DFT results

formula & symmetry & system & theory & remark & isotropic HFCC of ²⁹Si [MHz] & ²⁹Si anisotropic hyperfine parameter b (with A∥ = a + 2b) [MHz] \\
\hline
4H-SiC & - & complex of a vanadium dopant on a Si site and a F dopant on a C site, 4H polytype, charge +1, spin 3/2, on the hexagonal site of C and the quasi-cubic site of Si, about C1 symmetry, nucleus: Si with 3 C at 1.85 to 1.87 Å, 3.16 Å from the atom with the most spin & PBEsol on HSE06 geometries & this charge is never the stable one; a state with opposed spins is lower; the ground state is unsure; the isotropic part lacks core polarization & -65.4 & -16.4 \\
diamond cubic Si & Fd-3m & interstitial Re, charge 0, spin 1/2, about D2 symmetry, nucleus: Si with 4 Si at 2.35 to 2.36 Å, 4.5 Å from the atom with the most spin, mean of 4 alike, the higher in axial coupling's size of 2 such & r2SCAN on HSE06 geometries & the isotropic part lacks core polarization & -24.7 & -0.71 \\